[r2SCAN] In4Ta4CO15 in P1, triclinic (remark: doubtful): highest spin magnetic moment among all atomic sites = 1.171 Bohr magnetons
[PBEsol+SOC] Mn2HfWO8 in Cmmm, (010) surface, 3.5 Å film (remark: not the ground state): highest spin magnetic moment among all atomic sites = 3.627 Bohr magnetons, maximum absolute site-resolved orbital moment m_orb = 0.003 Bohr magnetons
[r2SCAN] Rb2LiInF6 (rubidium lithium indium fluoride) in Fm-3m, cubic, Sr_Rb defect, 1/8 substitution (remark: doubtful: differences from other cells or methods may come from unequal k-meshes, smearings or other settings): highest spin magnetic moment among all atomic sites = 0.019 Bohr magnetons
[TM] triuranium octoxide in P-31m, trigonal: highest spin magnetic moment among all atomic sites = 1.095 Bohr magnetons
[r2SCAN] FrRuF6 (francium ruthenium fluoride) in R-3m, rhombohedral, (11-20) face, d_slab = 12.2 Å: highest spin magnetic moment among all atomic sites = 1.836 Bohr magnetons
[PBEsol] CuV2O6 in P-1, (110) surface, 6.4 Å film: highest spin magnetic moment among all atomic sites = 0.557 Bohr magnetons
[DSH] SrPdBi2O6 (strontium palladium bismuth oxide) in R3, rhombohedral, Te_Bi defect (site 2 of 2), 1/8 substitution (remark: doubtful: the run may have ended in a false, metastable or unconverged electronic or spin state): highest spin magnetic moment among all atomic sites = 0.982 Bohr magnetons
[SOGGA] HNiOCl in P63mc, hexagonal: highest spin magnetic moment among all atomic sites = 1.523 Bohr magnetons
[r2SCAN+D3(BJ)] Cu4As4ClF19 in P1, triclinic (remark: not the ground state): highest spin magnetic moment among all atomic sites = 0.788 Bohr magnetons
[r2SCAN+rVV10] rubidium nickel tribromide in P63/mmc, hexagonal, (11-20) face, d_slab = 14.5 Å (remark: not the ground state): highest spin magnetic moment among all atomic sites = 1.555 Bohr magnetons
[r2SCAN] MnAlSi (manganese aluminum silicide) in Pnma, orthorhombic, (010) face, d_slab = 4.5 Å: highest spin magnetic moment among all atomic sites = 3.222 Bohr magnetons
[r2SCAN] FrK2CrO4 (francium potassium chromium oxide) in I-42m, tetragonal: highest spin magnetic moment among all atomic sites = 0.810 Bohr magnetons
[HSE06] Ba2FeBiO6 (barium iron bismuth oxide) in Fm-3m, cubic, (110) face, d_slab = 8.7 Å (remark: not the ground state): highest spin magnetic moment among all atomic sites = 4.136 Bohr magnetons
[PBEsol] scheelite-type strontium molybdate, H_O defect, 12.5% H substitution (remark: doubtful: differences from other cells or methods may come from unequal k-meshes, smearings or other settings): highest spin magnetic moment among all atomic sites = 0.418 Bohr magnetons
[r2SCAN] Ba2SrIrO6 (barium strontium iridium oxide) in C2/m, monoclinic: highest spin magnetic moment among all atomic sites = 1.642 Bohr magnetons
[PBEsol+SOC] Ni4SnSiO8 in F-43m, cubic: highest spin magnetic moment among all atomic sites = 1.540 Bohr magnetons, maximum absolute site-resolved orbital moment m_orb = 0.142 Bohr magnetons
[r2SCAN] Ca4In8O15N in P1, triclinic: highest spin magnetic moment among all atomic sites = 0.522 Bohr magnetons
[Hartree-Fock] FrCsMn2Br6 in P-6m2 (remark: not the ground state): highest spin magnetic moment among all atomic sites = 4.801 Bohr magnetons
[PBEsol] LiTiSi2O6 clinopyroxene in C2/c, monoclinic, (001) face, d_slab = 7.4 Å: highest spin magnetic moment among all atomic sites = 0.077 Bohr magnetons
[SCAN+rVV10] gamma-manganese selenide, (10-10) face, d_slab = 7.2 Å (remark: not the ground state): highest spin magnetic moment among all atomic sites = 4.505 Bohr magnetons
[r2SCAN+D3(BJ)] CuC4N2H4Cl2 in C2/m: highest spin magnetic moment among all atomic sites = 0.608 Bohr magnetons
[PBEsol+U] Hg6Zn11FeSe18 in P31m (remark: doubtful: the moment doesn't fit the electron count, so bands are partly filled on this k-mesh): highest spin magnetic moment among all atomic sites = 3.622 Bohr magnetons
[r2SCAN+rVV10] NaFeGe2O6 in C2/c, (001) surface, 7.9 Å film (remark: not the ground state): highest spin magnetic moment among all atomic sites = 4.035 Bohr magnetons
[HSE06] CuMnBiSe3 (copper manganese bismuth selenide) in P21/m, monoclinic (remark: not the ground state): highest spin magnetic moment among all atomic sites = 4.544 Bohr magnetons